Calculated properties

crystal	symmetry	case	method	remark	result
wurtzite AlN	P6$_3$mc, no. 186	chromium incorporated on the aluminum sublattice, net spin moment: 1 μB for charge +2, 2 μB for charge +1	HISS	such barriers missed their lab check, and real ones can be far lower	classical barrier for hole capture at charge state +1 (configuration-coordinate diagram) 0.13 eV; activation barrier for capture of a hole at charge +1, Marcus model 0.13 eV
4H-SiC	-	phosphorus incorporated on the carbon sublattice complexed with arsenic incorporated on the silicon sublattice, at the hexagonal C site and the quasi-cubic Si site, total magnetic moment 0 μB (charge +2) and 1 μB (charge +1), metastable state of charge +2	hybrid DFT (HSE06)	the same atoms are lower as another defect; one charge is never the lowest (negative U); the pair isn't bound at some charges; from an extrapolated curve; such barriers missed their lab check, and real ones can be far lower	classical thermal barrier for electron capture from the 1D configuration-coordinate model, starting charge state +2 0.01 eV; activation barrier for capture of an electron at charge +2, Marcus model 0.00 eV; activation barrier for capture of a hole at charge +1, Marcus model 1.46 eV
alpha-quartz SiO$_2$	-	silicon vacancy defect complexed with zirconium incorporated on the silicon sublattice, net spin moment: 0 μB for charge 0, 1 μB for charge -1	hybrid DFT (HSE06)	a lower electronic state was found; the carrier changes its orbital on the way; one vibration describes it poorly; from an extrapolated curve; such barriers missed their lab check, and real ones can be far lower	classical thermal barrier for electron capture from the 1D configuration-coordinate model, starting charge state 0 0.00 eV
tetragonal rutile SnO$_2$	-	nitrogen incorporated on the oxygen sublattice, overall spin moment 1 μB when the defect charge is +4, 2 μB when it is +3, metastable arrangement when it is +4	hybrid DFT (HSE06)	it has rearranged away from the named sites; the same atoms are lower as another defect; one charge is never the lowest (negative U); an unsure charge correction; one vibration describes it poorly; from an extrapolated curve; such barriers missed their lab check, and real ones can be far lower	classical thermal barrier for electron capture from the 1D configuration-coordinate model, starting charge state +4 0.52 eV; activation barrier for capture of an electron at charge +4, Marcus model 0.11 eV; activation barrier for capture of a hole at charge +3, Marcus model 0.40 eV
m-ZrO$_2$	-	carbon incorporated on the oxygen sublattice, 3-coordinate O site, mean O–Zr bond length 2.09 Å, spin-only moments 1 μB (charge +1) and 0 μB (charge 0), charge 0 in a higher-lying local minimum	hybrid DFT (HSE06)	one charge is never the lowest (negative U); such barriers missed their lab check, and real ones can be far lower	classical thermal barrier for electron capture from the 1D configuration-coordinate model, starting charge state +1 0.18 eV; activation barrier for capture of an electron at charge +1, Marcus model 0.14 eV
zincblende ZnS	F$\bar{4}$3m, no. 216	titanium incorporated on the zinc sublattice, net spin moment: 1 μB for charge +1, 2 μB for charge 0	HISS	such barriers missed their lab check, and real ones can be far lower	classical thermal barrier for electron capture from the 1D configuration-coordinate model, starting charge state +1 1.53 eV; activation barrier for capture of an electron at charge +1, Marcus model 1.33 eV; classical barrier for hole capture at charge state 0 (configuration-coordinate diagram) 1.32 eV; activation barrier for capture of a hole at charge 0, Marcus model 1.25 eV
alpha-Ge	-	carbon substitutional complexed with a carbon substitutional, net spin moment: 1 μB for charge -1, 0 μB for charge -2	DD-r²SCAN	the spin is unsure; the pair isn't bound at some charges; such barriers missed their lab check, and real ones can be far lower	classical thermal barrier for electron capture from the 1D configuration-coordinate model, starting charge state -1 0.00 eV; activation barrier for capture of an electron at charge -1, Marcus model 0.00 eV; activation barrier for capture of a hole at charge -2, Marcus model 0.56 eV
wurtzite GaN	-	gallium vacancy defect complexed with oxygen incorporated on the nitrogen sublattice, net spin moment: 1 μB for charge -1, 0 μB for charge -2	DD-r²SCAN	from an extrapolated curve; such barriers missed their lab check, and real ones can be far lower	classical barrier for hole capture at charge state -2 (configuration-coordinate diagram) 1.26 eV